Computed values

compound	space group	system	method	remark	result
Ti4FeRh	P4/mmm	(101) surface, 11.4 Å film	r2SCAN	-	density of states within about 0.2 eV of the Fermi energy 0.842 states/eV per atom
Zr3NbN3	Cmcm	(001) surface, 4.6 Å film	PBEsol	-	surface energy per unit area 1.76 J/m²
1T-PdSe2	-	nanosheet, 1 layer thick	LDA	doubtful: it includes the strain energy of another functional's geometry	E_f -0.15 eV per atom
AgCuAl2S4	I-42m	-	HLE16	-	hole conductivity effective mass (directional harmonic mean) 0.980 m₀
CaRuB	P4/nmm	-	LDA	-	density of states within about 0.2 eV of the Fermi energy 0.555 states/eV per atom
BaCuSi2O6	I4/mmm	neutral H interstitial, 40-atom cell	HSE06	-	calculated HOMO-LUMO energy gap ΔEHL 2.453 eV; net spin magnetic moment per cell 5 μB; maximum site-projected spin moment 0.913 μB
PbZnSe2	P6_3mc	Bi atom occupying a Pb lattice site (Bi_{Pb}), on 1 of 8 sublattice sites	WC	doubtful: it includes the strain energy of another functional's geometry	substitutional energy 0.71 eV
24R-SiC	R3m	Cl substituting for C (site 3 of 8), 3.12% Cl	HSE06	-	calculated HOMO-LUMO energy gap ΔEHL 0.000 eV
Mo2VSnS8	P3m1	-	LDA	-	density of states within about 0.4 eV of the Fermi energy 0.244 states/eV per atom; spin polarization near the Fermi level -10.09 %; maximum site-projected spin moment 0.550 μB
BaLa5Sb6(010) surface	C2/m	6.9 Å thick layer	PBEsol	-	vacuum work function 3.75 eV
CoAsO4	Pnc2	neutral Co-on-As antisite defect (Co_{As}), relative to the pure elements, supercell of 48 atoms	GAM	doubtful: it includes the strain energy of another functional's geometry	formation energy E_f 1.74 eV
NbRu5NiAl5	I-4m2	neutral Al vacancy (site 2 of 3), 24-atom cell, from the pure elements	r2SCAN	-	formation energy E_f 4.16 eV
Sc5Co2As	Fmmm	Ge substituting for As, 1 in 4	HSE06	-	substitutional energy 1.07 eV
Cu2HgSiS2Se2	C2	B atom occupying a Si lattice site (B_{Si}), on 1 of 4 sublattice sites	r2SCAN+D3(BJ)-ATM	-	calculated largest energy gap near the Fermi level 0.562 eV; calculated HOMO-LUMO energy gap ΔEHL 0.000 eV
LaAg4Zn8	C2/m	-	PBEsol	-	density of states within about 0.4 eV of the Fermi energy 0.460 states/eV per atom
ZrRhPdNi	Pmmm	Fe substituting for Rh, 1 in 8	PBEsol	-	density of states within about 0.4 eV of the Fermi energy 0.743 states/eV per atom; spin polarization near the Fermi level -19.48 %; maximum site-projected spin moment 2.533 μB
ZrFe4Si2	P42/mnm	-	r2SCAN+rVV10	-	cell volume per atom 13.2 Å^3/atom
Mo2Re2S5Te3	Pm	neutral Re vacancy defect (Vac_{Re}) (4-fold site), supercell size: 48 atoms	optB88-vdW	-	density of states within about 0.4 eV of the Fermi energy 0.364 states/eV per atom
In5Se8	I-4m2	-	vdW-DF3-opt2	-	density of states within about 0.4 eV of the Fermi energy 0.572 states/eV per atom
BaSn2Ge2(100) surface	I4/mmm	7.4 Å thick layer	HSEsol	-	vacuum work function 3.60 eV
ZrTa2C3(010) surface	C2/c	14.3 Å thick layer	MVS	-	density of states within about 0.2 eV of the Fermi energy 0.278 states/eV per atom
ZrRh5In4(110) surface	P4/mmm	9.2 Å thick layer	r2SCAN	-	vacuum work function 4.57 eV
Mg2Rh5GaB2	P4/mbm	-	mBEEF	-	density of states within about 0.4 eV of the Fermi energy 0.257 states/eV per atom
NbPtGe(001) surface	Pnma	3.7 Å thick layer	PBEsol	-	density of states within about 0.2 eV of the Fermi energy 0.840 states/eV per atom